Relaxed structures from a DFT study of Ga at the (11-21)[1-100] symmetric tilt grain boundary in hcp Ru

They can include metastable forms and reference structures, such as a clean host or a free molecule. Learned potentials proposed many of the starting structures, and made any amorphous part.

A periodic cell (GaRu159), relaxed in r2SCAN with the first 28 atoms held:
160
Lattice="9.3673 0 0 -4.6836 8.9433 0 0 0 25.8807" pbc="T T T"
Ru 2.342 2.517 0
Ru 7.025 2.517 0
Ru 0 6.989 0
Ru 4.684 6.989 0
Ru 1.033 0.376 0.723
Ru 5.717 0.376 0.723
Ru -1.309 4.848 0.723
Ru 3.375 4.848 0.723
Ru 0.158 2.822 1.337
Ru 4.842 2.822 1.337
Ru -2.184 7.294 1.337
Ru 2.5 7.294 1.337
Ru 3.35 0.806 1.944
Ru 8.034 0.806 1.944
Ru 1.008 5.278 1.944
Ru 5.692 5.278 1.944
Ru 1.333 0.806 23.937
Ru 6.017 0.806 23.937
Ru -1.008 5.278 23.937
Ru 3.675 5.278 23.937
Ru -0.158 2.822 24.543
Ru 4.526 2.822 24.543
Ru -2.5 7.294 24.543
Ru 2.184 7.294 24.543
Ru 3.65 0.376 25.157
Ru 8.334 0.376 25.157
Ru 1.309 4.848 25.157
Ru 5.992 4.848 25.157
Ru 2.497 3.231 2.604
Ru 7.181 3.23 2.604
Ru 0.155 7.703 2.606
Ru 4.839 7.702 2.607
Ru 0.971 1.208 3.246
Ru 5.653 1.207 3.249
Ru -1.371 5.676 3.246
Ru 3.313 5.678 3.246
Ru 0.189 3.663 3.885
Ru 4.872 3.66 3.886
Ru -2.153 8.136 3.883
Ru 2.53 8.135 3.883
Ru 3.311 1.636 4.535
Ru 0.965 6.103 4.54
Ru 5.65 6.104 4.538
Ru 7.989 1.636 4.551
Ru 2.526 4.08 5.187
Ru 7.209 4.081 5.189
Ru 0.184 8.541 5.191
Ru 4.868 8.552 5.188
Ru 0.97 2.052 5.831
Ru 5.653 2.051 5.833
Ru -1.371 6.523 5.826
Ru 3.311 6.514 5.831
Ru 2.522 0.017 6.468
Ru 7.205 0.013 6.466
Ru 0.183 4.486 6.47
Ru 4.864 4.49 6.466
Ru 3.309 2.45 7.123
Ru 8.005 2.448 7.09
Ru 0.972 6.931 7.101
Ru 5.647 6.937 7.101
Ru 4.864 0.42 7.749
Ru -2.163 4.928 7.74
Ru 2.528 4.899 7.749
Ru 0.186 0.416 7.753
Ru 0.977 2.864 8.386
Ru 5.628 2.863 8.394
Ru -1.382 7.324 8.411
Ru 3.314 7.334 8.397
Ru 0.192 5.348 9.043
Ru 2.532 0.837 9.054
Ru 7.21 0.806 9.059
Ru 4.883 5.317 9.052
Ga -1.364 3.317 9.669
Ru 3.328 3.298 9.694
Ru -3.715 7.772 9.69
Ru 0.977 7.773 9.691
Ru 0.148 1.245 10.345
Ru 4.836 1.258 10.335
Ru 2.496 5.746 10.329
Ru -2.193 5.77 10.34
Ru 1.041 3.703 11.016
Ru 5.67 3.672 10.993
Ru -1.331 8.173 11.002
Ru 3.339 8.177 10.997
Ru 2.499 1.669 11.595
Ru 7.179 1.696 11.585
Ru 4.843 6.143 11.589
Ru 0.173 6.174 11.581
Ru 3.372 4.114 12.202
Ru -3.639 8.584 12.224
Ru 1.06 8.603 12.245
Ru -1.214 4.127 12.274
Ru -0.022 1.931 12.968
Ru 4.617 1.956 12.982
Ru -2.379 6.42 12.959
Ru 2.318 6.42 12.961
Ru 1.302 4.067 13.663
Ru 6.017 4.055 13.651
Ru -1.032 8.535 13.668
Ru 3.663 8.531 13.675
Ru 2.195 1.623 14.266
Ru 6.855 1.596 14.253
Ru -0.164 6.084 14.268
Ru 4.534 6.078 14.262
Ru -1.024 3.634 14.88
Ru 3.684 3.64 14.899
Ru -3.353 8.109 14.884
Ru 1.327 8.103 14.89
Ru -2.505 5.686 15.548
Ru 2.179 5.685 15.546
Ru -0.169 1.217 15.554
Ru 4.518 1.214 15.553
Ru 1.377 3.241 16.187
Ru 6.055 3.234 16.176
Ru -0.973 7.711 16.191
Ru 3.712 7.71 16.188
Ru 2.149 0.791 16.829
Ru 6.837 0.79 16.828
Ru -0.191 5.259 16.825
Ru 4.495 5.267 16.833
Ru -0.969 2.823 17.485
Ru 3.714 2.825 17.479
Ru -3.311 7.295 17.48
Ru 1.372 7.295 17.482
Ru -0.186 0.383 18.131
Ru 4.497 0.383 18.132
Ru -2.528 4.854 18.128
Ru 2.156 4.857 18.13
Ru 1.37 2.419 18.772
Ru 6.055 2.418 18.772
Ru -0.971 6.889 18.773
Ru 3.711 6.89 18.775
Ru -0.183 4.452 19.41
Ru 4.5 4.452 19.409
Ru -2.525 8.924 19.41
Ru 2.158 8.925 19.41
Ru -0.971 2.018 20.048
Ru 3.712 2.019 20.048
Ru -3.313 6.491 20.047
Ru 1.37 6.49 20.047
Ru 2.155 4.051 20.692
Ru 6.84 4.052 20.692
Ru -0.186 8.523 20.692
Ru 4.498 8.522 20.693
Ru 1.374 1.611 21.343
Ru 6.057 1.611 21.341
Ru -0.968 6.083 21.342
Ru 3.716 6.082 21.342
Ru -0.189 3.643 21.994
Ru 4.494 3.644 21.994
Ru -2.531 8.115 21.995
Ru 2.153 8.115 21.994
Ru 3.71 1.193 22.633
Ru 8.395 1.194 22.633
Ru 1.368 5.665 22.633
Ru 6.053 5.665 22.632
Ru 2.186 3.222 23.273
Ru 6.869 3.222 23.273
Ru -0.157 7.694 23.273
Ru 4.527 7.693 23.273

A slab (GaRu159, net moment 3.6 μB), relaxed in r2SCAN with the first 28 atoms held:
160
Lattice="9.3673 0 0 -4.6836 8.9433 0 0 0 37.85" pbc="T T F"
Ru 1.324 0.808 16.659
Ru 6.008 0.808 16.659
Ru -1.018 5.279 16.659
Ru 3.666 5.279 16.659
Ru -0.171 2.824 17.26
Ru 4.512 2.824 17.26
Ru -2.513 7.295 17.26
Ru 2.17 7.295 17.26
Ru 3.639 0.375 17.881
Ru 8.323 0.375 17.881
Ru 1.298 4.847 17.881
Ru 5.981 4.847 17.881
Ru 2.342 2.521 18.608
Ru 7.025 2.521 18.608
Ru 0 6.993 18.608
Ru 4.683 6.993 18.608
Ru 1.017 0.392 19.326
Ru 5.701 0.392 19.326
Ru -1.324 4.863 19.326
Ru 3.359 4.863 19.326
Ru 0.151 2.844 19.934
Ru 4.834 2.844 19.934
Ru -2.191 7.316 19.934
Ru 2.492 7.316 19.934
Ru 3.34 0.829 20.549
Ru 8.024 0.829 20.549
Ru 0.998 5.301 20.549
Ru 5.682 5.301 20.549
Ga 1.333 4.03 6.479
Ru 6.052 4.053 6.48
Ru -0.975 8.511 6.497
Ru 3.73 8.536 6.488
Ru 2.136 1.623 7.04
Ru 6.826 1.598 7.04
Ru -0.181 6.098 7.05
Ru 4.499 6.122 7.064
Ru -0.997 3.655 7.644
Ru 3.75 3.685 7.62
Ru -3.289 8.142 7.625
Ru 1.371 8.131 7.609
Ru 4.497 1.208 8.22
Ru -2.517 5.693 8.22
Ru 2.175 5.722 8.25
Ru -0.184 1.208 8.252
Ru 6.024 3.259 8.889
Ru -0.991 7.724 8.92
Ru 3.694 7.743 8.93
Ru 1.341 3.236 8.967
Ru 2.14 0.815 9.537
Ru 6.817 0.821 9.541
Ru -0.196 5.284 9.547
Ru 4.49 5.298 9.544
Ru -0.98 2.842 10.194
Ru 3.704 2.852 10.185
Ru -3.317 7.31 10.2
Ru 1.364 7.317 10.205
Ru -0.198 0.407 10.848
Ru 4.485 0.397 10.836
Ru -2.541 4.877 10.839
Ru 2.146 4.887 10.837
Ru 1.368 2.439 11.487
Ru 6.046 2.435 11.502
Ru -0.978 6.899 11.496
Ru 3.705 6.91 11.502
Ru 2.15 0 12.136
Ru 6.831 -0.001 12.133
Ru -0.194 4.467 12.129
Ru 4.488 4.465 12.127
Ru -0.983 2.031 12.771
Ru 3.705 2.031 12.765
Ru -3.323 6.501 12.767
Ru 1.362 6.502 12.768
Ru 2.147 4.062 13.415
Ru 6.83 4.063 13.413
Ru -0.196 8.534 13.41
Ru 4.49 8.535 13.413
Ru 1.363 1.623 14.062
Ru 6.047 1.62 14.063
Ru -0.978 6.091 14.065
Ru 3.706 6.091 14.065
Ru -0.199 3.65 14.713
Ru 4.485 3.651 14.714
Ru -2.542 8.124 14.713
Ru 2.143 8.123 14.717
Ru 3.702 1.199 15.352
Ru 8.385 1.2 15.353
Ru 1.358 5.67 15.354
Ru 6.043 5.668 15.355
Ru 2.177 3.227 15.992
Ru 6.861 3.226 15.996
Ru -0.165 7.698 15.995
Ru 4.519 7.699 15.997
Ru 2.49 3.248 21.212
Ru 7.174 3.248 21.212
Ru 0.148 7.72 21.212
Ru 4.832 7.719 21.212
Ru 5.645 1.222 21.85
Ru -1.38 5.693 21.85
Ru 3.304 5.693 21.85
Ru 0.961 1.222 21.85
Ru 0.177 3.672 22.487
Ru 4.861 3.672 22.487
Ru -2.165 8.143 22.486
Ru 2.519 8.143 22.486
Ru 3.298 1.64 23.141
Ru 7.982 1.64 23.141
Ru 0.956 6.112 23.141
Ru 5.64 6.112 23.141
Ru 2.517 4.081 23.789
Ru 7.201 4.081 23.788
Ru 0.175 8.552 23.789
Ru 4.859 8.552 23.789
Ru 0.957 2.053 24.435
Ru 5.641 2.053 24.435
Ru -1.385 6.525 24.435
Ru 3.299 6.524 24.435
Ru 2.515 0.02 25.076
Ru 7.198 0.02 25.076
Ru 0.173 4.492 25.076
Ru 4.856 4.492 25.076
Ru 3.3 2.456 25.716
Ru 7.983 2.456 25.716
Ru 0.958 6.927 25.716
Ru 5.642 6.927 25.716
Ru 0.176 0.423 26.351
Ru 4.86 0.423 26.351
Ru -2.166 4.894 26.351
Ru 2.518 4.894 26.351
Ru 0.955 2.869 27.009
Ru 5.639 2.869 27.009
Ru -1.387 7.341 27.009
Ru 3.297 7.341 27.009
Ru 2.52 0.831 27.649
Ru 7.203 0.831 27.649
Ru 0.178 5.303 27.649
Ru 4.861 5.303 27.649
Ru -1.389 3.279 28.304
Ru 3.294 3.279 28.304
Ru -3.731 7.751 28.304
Ru 0.953 7.751 28.304
Ru 0.163 1.25 28.927
Ru 4.847 1.25 28.927
Ru -2.178 5.721 28.927
Ru 2.505 5.721 28.927
Ru 0.974 3.681 29.625
Ru 5.657 3.681 29.625
Ru -1.368 8.153 29.625
Ru 3.316 8.153 29.625
Ru 2.541 1.672 30.236
Ru 7.225 1.672 30.236
Ru 0.199 6.144 30.236
Ru 4.883 6.144 30.236
Ru -1.375 4.098 30.796
Ru 3.309 4.098 30.795
Ru -3.717 8.57 30.795
Ru 0.967 8.57 30.795
Ru 0.185 2.038 31.352
Ru 4.869 2.038 31.352
Ru -2.157 6.509 31.352
Ru 2.527 6.51 31.352

A slab (GaRu160, net moment 3.3 μB), relaxed in r2SCAN with the first 28 atoms held:
161
Lattice="9.3673 0 0 -4.6836 8.9433 0 0 0 37.85" pbc="T T F"
Ru 1.324 0.808 16.659
Ru 6.008 0.808 16.659
Ru -1.018 5.279 16.659
Ru 3.666 5.279 16.659
Ru -0.171 2.824 17.26
Ru 4.512 2.824 17.26
Ru -2.513 7.295 17.26
Ru 2.17 7.295 17.26
Ru 3.639 0.375 17.881
Ru 8.323 0.375 17.881
Ru 1.298 4.847 17.881
Ru 5.981 4.847 17.881
Ru 2.342 2.521 18.608
Ru 7.025 2.521 18.608
Ru 0 6.993 18.608
Ru 4.683 6.993 18.608
Ru 1.017 0.392 19.326
Ru 5.701 0.392 19.326
Ru -1.324 4.863 19.326
Ru 3.359 4.863 19.326
Ru 0.151 2.844 19.934
Ru 4.834 2.844 19.934
Ru -2.191 7.316 19.934
Ru 2.492 7.316 19.934
Ru 3.34 0.829 20.549
Ru 8.024 0.829 20.549
Ru 0.998 5.301 20.549
Ru 5.682 5.301 20.549
Ga -0.167 2 5.809
Ru 1.363 4.048 6.45
Ru 6.012 4.036 6.481
Ru -0.957 8.525 6.493
Ru 3.732 8.53 6.461
Ru 2.145 1.609 7.026
Ru 6.833 1.622 7.024
Ru -0.179 6.107 7.058
Ru 4.483 6.125 7.056
Ru -0.985 3.704 7.62
Ru 3.705 3.668 7.595
Ru -3.291 8.127 7.635
Ru 1.391 8.149 7.602
Ru 4.514 1.211 8.237
Ru -2.531 5.692 8.221
Ru 2.176 5.71 8.241
Ru -0.176 1.19 8.291
Ru 1.356 3.265 8.903
Ru 6.038 3.258 8.906
Ru -0.991 7.735 8.922
Ru 3.694 7.723 8.928
Ru 2.142 0.818 9.544
Ru 6.829 0.822 9.54
Ru 4.485 5.283 9.543
Ru -0.199 5.296 9.556
Ru -0.974 2.846 10.199
Ru 3.703 2.835 10.195
Ru -3.317 7.312 10.197
Ru 1.367 7.314 10.198
Ru -0.198 0.408 10.849
Ru 4.486 0.405 10.844
Ru -2.539 4.881 10.838
Ru 2.144 4.877 10.833
Ru 1.363 2.438 11.495
Ru 6.049 2.435 11.492
Ru -0.979 6.907 11.502
Ru 3.704 6.905 11.502
Ru -0.194 4.468 12.132
Ru 4.489 4.466 12.127
Ru -2.534 8.941 12.134
Ru 2.148 8.939 12.132
Ru -0.983 2.031 12.77
Ru 3.705 2.03 12.766
Ru -3.323 6.501 12.768
Ru 1.362 6.503 12.766
Ru 2.147 4.062 13.411
Ru 6.829 4.062 13.41
Ru -0.195 8.535 13.415
Ru 4.49 8.535 13.414
Ru 1.363 1.621 14.065
Ru 6.047 1.621 14.064
Ru -0.978 6.09 14.066
Ru 3.707 6.091 14.063
Ru 4.485 3.65 14.715
Ru -0.199 3.651 14.715
Ru -2.541 8.123 14.715
Ru 2.143 8.122 14.716
Ru 3.701 1.198 15.355
Ru 8.385 1.198 15.354
Ru 1.359 5.67 15.353
Ru 6.043 5.67 15.354
Ru 2.178 3.227 15.995
Ru 6.862 3.226 15.996
Ru -0.164 7.698 15.996
Ru 4.519 7.697 15.997
Ru 2.49 3.248 21.213
Ru 7.174 3.248 21.212
Ru 0.148 7.72 21.213
Ru 4.832 7.719 21.213
Ru 0.961 1.221 21.85
Ru -1.38 5.693 21.85
Ru 3.304 5.693 21.85
Ru 5.645 1.221 21.85
Ru 0.177 3.672 22.486
Ru 4.861 3.672 22.487
Ru -2.165 8.143 22.487
Ru 2.519 8.143 22.487
Ru 3.298 1.64 23.141
Ru 7.982 1.64 23.141
Ru 0.957 6.112 23.141
Ru 5.64 6.111 23.141
Ru 2.517 4.081 23.789
Ru 7.201 4.081 23.789
Ru 0.175 8.552 23.789
Ru 4.859 8.552 23.789
Ru 0.957 2.053 24.435
Ru 5.641 2.053 24.435
Ru -1.385 6.524 24.435
Ru 3.299 6.524 24.435
Ru 2.515 0.02 25.076
Ru 7.198 0.02 25.076
Ru 0.173 4.492 25.076
Ru 4.856 4.492 25.076
Ru 3.3 2.456 25.716
Ru 7.984 2.456 25.716
Ru 0.958 6.927 25.716
Ru 5.642 6.927 25.716
Ru 0.176 0.423 26.351
Ru 4.86 0.423 26.351
Ru -2.165 4.894 26.351
Ru 2.518 4.894 26.351
Ru 0.955 2.869 27.009
Ru 5.639 2.869 27.009
Ru -1.387 7.341 27.009
Ru 3.297 7.341 27.009
Ru 2.52 0.831 27.649
Ru 7.203 0.831 27.649
Ru 0.178 5.302 27.649
Ru 4.861 5.302 27.65
Ru -1.389 3.279 28.304
Ru 3.295 3.279 28.304
Ru -3.731 7.751 28.304
Ru 0.953 7.751 28.304
Ru 0.164 1.25 28.927
Ru 4.847 1.25 28.927
Ru -2.178 5.721 28.927
Ru 2.505 5.721 28.927
Ru 0.974 3.681 29.625
Ru 5.657 3.681 29.625
Ru -1.368 8.153 29.625
Ru 3.316 8.153 29.625
Ru 2.541 1.672 30.236
Ru 7.225 1.672 30.236
Ru 0.2 6.144 30.236
Ru 4.883 6.144 30.236
Ru -1.375 4.098 30.796
Ru 3.309 4.098 30.796
Ru -3.717 8.57 30.795
Ru 0.967 8.57 30.796
Ru 0.185 2.038 31.352
Ru 4.869 2.038 31.352
Ru -2.157 6.509 31.352
Ru 2.527 6.51 31.352

A slab (GaRu160, net moment 4 μB), relaxed in r2SCAN with the first 28 atoms held:
161
Lattice="9.3673 0 0 -4.6836 8.9433 0 0 0 37.85" pbc="T T F"
Ru 1.324 0.808 16.659
Ru 6.008 0.808 16.659
Ru -1.018 5.279 16.659
Ru 3.666 5.279 16.659
Ru -0.171 2.824 17.26
Ru 4.512 2.824 17.26
Ru -2.513 7.295 17.26
Ru 2.17 7.295 17.26
Ru 3.639 0.375 17.881
Ru 8.323 0.375 17.881
Ru 1.298 4.847 17.881
Ru 5.981 4.847 17.881
Ru 2.342 2.521 18.608
Ru 7.025 2.521 18.608
Ru 0 6.993 18.608
Ru 4.683 6.993 18.608
Ru 1.017 0.392 19.326
Ru 5.701 0.392 19.326
Ru -1.324 4.863 19.326
Ru 3.359 4.863 19.326
Ru 0.151 2.844 19.934
Ru 4.834 2.844 19.934
Ru -2.191 7.316 19.934
Ru 2.492 7.316 19.934
Ru 3.34 0.829 20.549
Ru 8.024 0.829 20.549
Ru 0.998 5.301 20.549
Ru 5.682 5.301 20.549
Ru 1.373 4.048 6.498
Ru 6.057 4.047 6.498
Ru -0.969 8.519 6.498
Ru 3.716 8.519 6.498
Ru 2.156 1.637 7.053
Ru 6.84 1.637 7.053
Ru -0.186 6.109 7.053
Ru 4.497 6.109 7.053
Ru -0.954 3.683 7.613
Ru 3.73 3.683 7.613
Ru -3.296 8.154 7.612
Ru 1.388 8.154 7.613
Ru -0.179 1.22 8.224
Ru 4.504 1.22 8.223
Ru -2.521 5.691 8.223
Ru 2.163 5.691 8.224
Ru 1.352 3.259 8.922
Ru 6.036 3.259 8.922
Ru -0.989 7.731 8.922
Ru 3.694 7.731 8.922
Ru 2.14 0.817 9.546
Ru 6.824 0.817 9.546
Ru -0.202 5.289 9.546
Ru 4.482 5.289 9.546
Ru -0.976 2.84 10.2
Ru 3.708 2.84 10.2
Ru -3.318 7.312 10.2
Ru 1.366 7.312 10.2
Ru -0.197 0.406 10.841
Ru 4.486 0.406 10.841
Ru -2.539 4.878 10.841
Ru 2.144 4.878 10.841
Ru 1.363 2.434 11.5
Ru 6.047 2.434 11.5
Ru -0.978 6.905 11.5
Ru 3.705 6.905 11.5
Ru -0.194 4.467 12.13
Ru 4.49 4.467 12.13
Ru -2.536 8.939 12.13
Ru 2.148 8.939 12.13
Ru -0.981 2.031 12.766
Ru 3.703 2.031 12.766
Ru -3.322 6.503 12.766
Ru 1.361 6.503 12.767
Ru 2.146 4.063 13.412
Ru 6.83 4.063 13.412
Ru -0.196 8.534 13.412
Ru 4.488 8.534 13.412
Ru 1.364 1.619 14.065
Ru 6.048 1.619 14.066
Ru -0.978 6.091 14.065
Ru 3.706 6.091 14.066
Ru -0.199 3.651 14.716
Ru 4.484 3.651 14.716
Ru -2.541 8.122 14.716
Ru 2.142 8.122 14.716
Ru 3.701 1.198 15.355
Ru 8.385 1.198 15.354
Ru 1.359 5.669 15.355
Ru 6.043 5.67 15.354
Ru 2.178 3.226 15.995
Ru 6.861 3.227 15.995
Ru -0.164 7.698 15.995
Ru 4.519 7.698 15.996
Ru 2.49 3.249 21.213
Ru 7.175 3.248 21.212
Ru 0.146 7.718 21.21
Ru 4.831 7.72 21.212
Ru 0.962 1.221 21.85
Ru -1.382 5.694 21.849
Ru 5.645 1.222 21.852
Ru 3.303 5.693 21.851
Ru 0.177 3.671 22.488
Ru 4.861 3.672 22.488
Ru -2.163 8.145 22.486
Ru 2.52 8.145 22.489
Ru 3.299 1.641 23.143
Ru 7.983 1.641 23.144
Ru 0.957 6.112 23.142
Ru 5.642 6.111 23.138
Ru 2.519 4.08 23.79
Ru 7.201 4.08 23.789
Ru 0.174 8.556 23.79
Ru 4.858 8.552 23.791
Ru 0.958 2.053 24.434
Ru 5.643 2.051 24.435
Ru -1.382 6.521 24.43
Ru 3.298 6.524 24.433
Ru 2.511 0.022 25.068
Ru 7.201 0.02 25.077
Ru 0.173 4.488 25.074
Ru 4.859 4.492 25.076
Ru 3.301 2.458 25.718
Ru 7.981 2.452 25.722
Ru 0.957 6.93 25.713
Ru 5.643 6.93 25.712
Ru 0.175 0.425 26.35
Ru 4.866 0.429 26.367
Ru -2.165 4.893 26.353
Ru 2.517 4.892 26.354
Ru 0.953 2.869 27.016
Ru 5.642 2.882 27.021
Ru -1.384 7.336 26.982
Ru 3.294 7.332 27.013
Ru 2.515 0.835 27.641
Ru 4.858 5.316 27.645
Ru 7.199 0.833 27.669
Ru 0.177 5.3 27.658
Ru -1.379 3.278 28.314
Ru 3.298 3.276 28.302
Ru -3.733 7.745 28.3
Ru 0.959 7.748 28.301
Ru 4.841 1.238 28.894
Ru -2.182 5.721 28.905
Ru 2.504 5.716 28.922
Ru 0.169 1.24 28.968
Ru 0.976 3.675 29.63
Ru 5.668 3.706 29.616
Ru -1.393 8.132 29.57
Ru 3.323 8.134 29.603
Ru 2.501 1.638 30.208
Ru 7.237 1.647 30.236
Ru 0.196 6.124 30.221
Ru 4.883 6.136 30.257
Ru -1.37 4.128 30.799
Ru 3.3 4.128 30.798
Ru -3.705 8.552 30.829
Ru 0.857 8.553 30.852
Ru 2.514 6.54 31.347
Ru 0.158 2.022 31.387
Ga 4.856 2.104 31.45
Ru -2.155 6.531 31.374
Ru -1.303 8.919 31.973

A slab (GaRu160, net moment 1 μB), relaxed in r2SCAN with the first 28 atoms held:
161
Lattice="9.3673 0 0 -4.6836 8.9433 0 0 0 37.85" pbc="T T F"
Ru 1.324 0.808 16.659
Ru 6.008 0.808 16.659
Ru -1.018 5.279 16.659
Ru 3.666 5.279 16.659
Ru -0.171 2.824 17.26
Ru 4.512 2.824 17.26
Ru -2.513 7.295 17.26
Ru 2.17 7.295 17.26
Ru 3.639 0.375 17.881
Ru 8.323 0.375 17.881
Ru 1.298 4.847 17.881
Ru 5.981 4.847 17.881
Ru 2.342 2.521 18.608
Ru 7.025 2.521 18.608
Ru 0 6.993 18.608
Ru 4.683 6.993 18.608
Ru 1.017 0.392 19.326
Ru 5.701 0.392 19.326
Ru -1.324 4.863 19.326
Ru 3.359 4.863 19.326
Ru 0.151 2.844 19.934
Ru 4.834 2.844 19.934
Ru -2.191 7.316 19.934
Ru 2.492 7.316 19.934
Ru 3.34 0.829 20.549
Ru 8.024 0.829 20.549
Ru 0.998 5.301 20.549
Ru 5.682 5.301 20.549
Ga -0.167 2 5.809
Ru 1.363 4.048 6.45
Ru 6.012 4.036 6.481
Ru -0.958 8.525 6.492
Ru 3.733 8.53 6.461
Ru 2.145 1.61 7.027
Ru 6.833 1.622 7.024
Ru -0.179 6.107 7.058
Ru 4.483 6.125 7.056
Ru -0.986 3.704 7.62
Ru 3.706 3.669 7.595
Ru -3.291 8.127 7.636
Ru 1.391 8.149 7.602
Ru 4.514 1.211 8.237
Ru -2.531 5.692 8.221
Ru 2.176 5.71 8.241
Ru -0.176 1.19 8.291
Ru 1.357 3.265 8.903
Ru 6.038 3.258 8.906
Ru -0.991 7.735 8.922
Ru 3.694 7.723 8.928
Ru 2.142 0.818 9.543
Ru 6.829 0.822 9.54
Ru 4.485 5.283 9.543
Ru -0.199 5.296 9.556
Ru -0.974 2.846 10.199
Ru 3.703 2.835 10.195
Ru -3.317 7.312 10.197
Ru 1.367 7.314 10.198
Ru -0.198 0.408 10.849
Ru 4.486 0.405 10.843
Ru -2.539 4.881 10.838
Ru 2.144 4.877 10.833
Ru 1.363 2.438 11.495
Ru 6.049 2.435 11.492
Ru -0.979 6.907 11.502
Ru 3.704 6.905 11.502
Ru -0.194 4.468 12.132
Ru 4.489 4.466 12.127
Ru -2.534 8.941 12.134
Ru 2.148 8.939 12.132
Ru -0.983 2.031 12.77
Ru 3.705 2.03 12.766
Ru -3.323 6.501 12.768
Ru 1.362 6.503 12.766
Ru 2.147 4.062 13.411
Ru 6.829 4.062 13.41
Ru -0.195 8.535 13.415
Ru 4.49 8.535 13.414
Ru 1.363 1.621 14.065
Ru 6.047 1.621 14.064
Ru -0.978 6.091 14.066
Ru 3.707 6.091 14.063
Ru 4.485 3.65 14.715
Ru -0.199 3.651 14.715
Ru -2.541 8.123 14.715
Ru 2.143 8.122 14.716
Ru 3.701 1.198 15.355
Ru 8.385 1.198 15.354
Ru 1.36 5.67 15.353
Ru 6.043 5.67 15.354
Ru 2.178 3.227 15.995
Ru 6.862 3.226 15.996
Ru -0.164 7.698 15.996
Ru 4.519 7.697 15.997
Ru 2.49 3.248 21.213
Ru 7.174 3.248 21.212
Ru 0.148 7.72 21.213
Ru 4.832 7.719 21.213
Ru 0.961 1.222 21.85
Ru -1.38 5.693 21.85
Ru 3.304 5.693 21.85
Ru 5.645 1.222 21.85
Ru 0.177 3.672 22.487
Ru 4.861 3.672 22.487
Ru -2.165 8.143 22.487
Ru 2.519 8.143 22.487
Ru 3.298 1.64 23.141
Ru 7.982 1.64 23.141
Ru 0.957 6.112 23.141
Ru 5.64 6.111 23.141
Ru 2.517 4.081 23.789
Ru 7.201 4.081 23.789
Ru 0.176 8.552 23.789
Ru 4.859 8.552 23.789
Ru 0.957 2.053 24.435
Ru 5.641 2.053 24.435
Ru -1.385 6.524 24.435
Ru 3.299 6.524 24.435
Ru 2.515 0.02 25.076
Ru 7.198 0.02 25.076
Ru 0.173 4.492 25.076
Ru 4.857 4.492 25.076
Ru 3.3 2.456 25.716
Ru 7.984 2.456 25.716
Ru 0.958 6.927 25.716
Ru 5.642 6.927 25.716
Ru 0.177 0.423 26.352
Ru 4.86 0.423 26.352
Ru -2.165 4.895 26.352
Ru 2.518 4.895 26.352
Ru 0.956 2.869 27.009
Ru 5.64 2.869 27.009
Ru -1.386 7.34 27.009
Ru 3.298 7.34 27.009
Ru 2.52 0.831 27.65
Ru 7.203 0.831 27.65
Ru 0.178 5.302 27.65
Ru 4.861 5.302 27.65
Ru -1.39 3.28 28.303
Ru 3.294 3.28 28.303
Ru -3.732 7.751 28.303
Ru 0.952 7.751 28.303
Ru 0.163 1.25 28.927
Ru 4.846 1.25 28.927
Ru -2.179 5.722 28.927
Ru 2.504 5.722 28.927
Ru 0.976 3.681 29.625
Ru 5.66 3.681 29.625
Ru -1.366 8.153 29.625
Ru 3.318 8.153 29.625
Ru 2.541 1.669 30.234
Ru 7.225 1.669 30.233
Ru 0.2 6.141 30.233
Ru 4.883 6.141 30.234
Ru -1.375 4.093 30.792
Ru 3.309 4.093 30.792
Ru -3.717 8.565 30.792
Ru 0.967 8.565 30.792
Ru 0.183 2.039 31.358
Ru 4.867 2.039 31.358
Ru -2.159 6.51 31.358
Ru 2.525 6.51 31.358
